First-principles data

r²SCAN predicts that C on Si's site next to a vacancy of Si in diamond cubic Si [Fd-3m] (in the lowest form on its migration path) (remark: a rival form or path lies close; this method missed its lab check) has a relaxation volume ΔV$_{rel}$ of the 0 charge state of -28.5 Å^3.
r²SCAN predicts that an In atom (bonded to 6 O at 2.08 to 2.27 Å) in In-Ga-O in the amorphous phase (In:Ga at. ratio 2:1) (defect-free, melt-quenched sample 1) (remark: such values missed their lab check, which had only other elements; a learned potential made the glass; the sign means little, as η is near 1) has a QCC C_Q for In-115 of -186 MHz and a η$_{Q}$ of 1.
r2SCAN+rVV10 gives the reaction Ru(EtCp)2 → C14H17Ru* + H* (by C-H scission; Ru(EtCp)2 = bis(ethylcyclopentadienyl)ruthenium) at a full inhibitor layer of thiophene (bound by thiophene → C4H4S*; 2.5 per nm²) on bare Ru(0001) (1.57 nm² cell) a reacting C-H distance at the transition state of 1.63 Å, a reacting H-Ru distance at the transition state of 1.74 Å and a reacting C-Ru distance at the transition state of 2.22 Å.
ωB97M-V//ωB97X-D3(BJ) predicts that OH neutral loss (WO$_{2}$(OH)⁻ → WO$_{2}$⁻, gas phase) (remark: not checked against measurements) has a ΔE$_{diss}$(0 K) of 5.35 eV.
r²SCAN gives ZrO$_{2}$ with the monoclinic P21/c structure, Sr acceptors on 3.12% of the cation sublattice, O-site vacancies (1.56%) providing charge compensation (epitaxially strained to the (111) plane of the polar phase at +2% biaxial strain, in its own lowest-energy orientation, single Zr$_{31}$SrO$_{63}$ SQS) (remark: not checked against measurements) an energy relative to the polar orthorhombic Pca2_1 film of -8.8 meV per formula unit.
HSE06-D3//r2SCAN+rVV10 gives EtSH adsorbed on fluorinated monoclinic HfO2(001), with 7.6 bridging F per nm² (adsorbed without dissociation, 0.95/nm²) (remark: not checked against measurements; one of several forms of this termination; the surface is metastable, as it has a lower form) an E$_{ads}$ (negative for stable adsorption) of -1.25 eV.
PBEsol on r2SCAN+rVV10 geometries gives a freestanding Hf$_{0.5}$Zr$_{0.5}$O$_{2}$ membrane with (011) faces and 12 cation layers, derived from the polar oIII polymorph (Pca2_1) (polar direction c, Hf/Zr/Hf/Zr plane sequence, per 37 Å² cell the positive face gains 1 F⁻ and the negative face has as many O replaced with F) (remark: not checked against measurements; rough, as the bare film leaves this phase) a surface charge-pair formation energy E$_{f}$ with respect to the clean film (per pair, HF in, H$_{2}$O out, favorable if negative) of -2.243 eV.
r2SCAN+rVV10 gives the reaction Si-N + CH3OH → Si-OCH3 + H-N of one molecule with one Si-N bond in amorphous SiCN:H dielectric whose H atomic fraction is 39% (represented by Si$_{36}$N$_{22}$C$_{28}$H$_{54}$) (attack at Si bearing 2 N and 2 C, one 1.72 Å bond chosen as representative, leaving N attached to 3 Si with its other bonds 113° and 121° from it) (remark: not checked against measurements; the glass is a bond-switching model) a pre-reactive complex energy relative to the separated reactants (free molecule and empty glass) of -0.59 eV.